First-principles data

Task: estimate the revTPSS result for CuV2Si (space group P4/mmm, no. 123).
Answer: density of states within about 0.2 eV of the Fermi level 0.555 states/eV per atom

Task: estimate the LAK result for barium antimonate (space group P4/mmm, no. 123).
Answer: density of states within about 0.2 eV of the Fermi level 0.153 states/eV per atom

Q: What does PBEsol+U give for ordered GdAs0.2Sb0.8 (space group I4/mmm, no. 139) (on the lattice of Y5AsSb4)?
A: The density of states within about 0.2 eV of the Fermi level is 0.153 states/eV per atom, the spin polarisation near the Fermi level is 9.81 % and the largest spin moment on one atom is 7.067 μB.

Task: estimate the r2SCAN meta-GGA result for ordered ZnSe0.2Te0.8 (space group R-3m, no. 166) (remark: doubtful).
Answer: density of states within about 0.2 eV of the Fermi level 0.365 states/eV per atom